Simulation summary

Within r²SCAN, ScRuIrIn (Pmmm) is found to have a wavelength at the reflectance minimum of 440 nm and a reflectivity at the dip of 43 %.
GaHfGe (Cmcm) was studied in r²SCAN, where its E_f equals -0.49 eV per atom.
Within r²SCAN, AgCoZr2 (P4/mmm) is found to have a colour parameter L* of 75, a CIELAB a* of -1, a b* of 8 and a metric chroma C*_ab of 8.
In the lab, CrLaO3 (perovskite, Pnma) shows an ordered moment of 2.8 μB (for Cr). Within HSE06, rhombohedral perovskite CrLaO3 is found to have a magnitude of the largest Cr magnetic moment within atomic spheres of 2.40 μB.
Within HSE06, BiTeO4F (C2/m) is found to have a calculated bandgap of 3.63 eV.
Pb5AgBr12 (C2/m) was studied in r2SCAN+rVV10, where its atomic volume equals 34.0 A^3/atom.
Y6PtP2S3 (C2/m) was studied in r²SCAN, where its spectral width of the hyperbolic regime equals 0.00 eV and its interband ε_2 averaged over 800–2500 nm equals 23.
Within r2SCAN+rVV10, AlBa3P3 (Cmce) is found to have a density-of-states mass of conduction electrons of 0.81 m_0, a N_c at 300 K of 1.8e+19 per cm³, a gap to the next-higher conduction band of 0.33 eV, a hole eff. mass of 1.0 m_0, a m*_DOS,h of 2.1 m_0 and an effective density of states in the valence band at 300 K of 7.7e+19 per cm³.